Q: What does HSE06 give for Bi$_3$LuO$_6$ [R-3]?
A: The theoretical least direct gap is 3.68 eV, the theoretical band gap with spin-orbit coupling is 3.37 eV, the density is 8.68 g/cm³ and the energy above competing phases is 66 meV/atom.

Task: estimate the rev-vdW-DF2 result for 1T-rhodium ditelluride.
Answer: formation energy -0.38 eV/atom

Task: estimate the HSE06 result for Ga$_2$CuLiTe$_4$ [I-4].
Answer: magnetic moment 0.00 μB/atom

Q: What does r²SCAN give for Ag$_2$SrSe$_2$ [P-3m1]?
A: The density is 6.17 g/cm³, the energy above competing phases is 1 meV/atom and the cohesive energy is 3.55 eV/atom.

Q: What does r²SCAN give for the (11-20) face of SnPt$_2$Y [P6$_3$/mmc]?
A: The surface energy is 1.34 J/m2.

Q: What does r²SCANh give for Al$_{24}$Sc$_7$LuN$_{32}$ [Cmm2]?
A: The magnetic moment is 0.00 μB/atom.

Q: What does r²SCAN+rVV10 give for the (201) face of Sc$_4$Sb$_3$S [Cmmm]?
A: The work function is 3.91 eV.

Q: What does HSE06 give for InSr$_2$N [Cmcm]?
A: The theoretical band gap is 0.00 eV.